- rhombohedral BaBiCaO₆Ta [#146]: r2SCAN+D3(BJ) calculated minimum vertical band gap 3.317 eV
- CO2 [R-3m]: QSGW calculated minimum vertical band gap 12.93 eV